Calculations on the (101) face of SnK2Br6 in P4/mnc (terminated by Br over KBr, from the bulk band edges) with r2SCAN+rVV10 yield an electron affinity χ of 4.8 eV.